Calculated properties

| compound | case | method | remark | mean static permittivity (at fixed strain) | static permittivity normal to the film (at fixed strain, with its long axis at about 55° to the film's normal, its twofold axis at about 55° to the film's normal and the normal within its acute angle) | lowest principal static permittivity (at fixed strain) | middle principal static permittivity (at fixed strain) | highest principal static permittivity (at fixed strain) |
|---|---|---|---|---|---|---|---|---|
| Ba-doped monoclinic Hf₀.₅Zr₀.₅O₂ (P21/c) with Ba on 3.12% of cation sites and charge-compensating vacancies on 1.56% of O sites | polar-phase (111) in-plane lattice, ε_∥ = 0%, this phase in its lowest-energy epitaxial orientation, single quasirandom Zr₁₆Hf₁₅BaO₆₃ supercell | r2SCAN | not checked against measurements; linear only in small fields | 25.7 | 24.3 | 17.4 | 24.9 | 34.8 |